DFT results

Formula, Method, Remark, E − E(P63/mmc) [meV/atom]
bcc metallic silver, SCAN, doubtful: it includes the strain energy of another functional's geometry, 36.31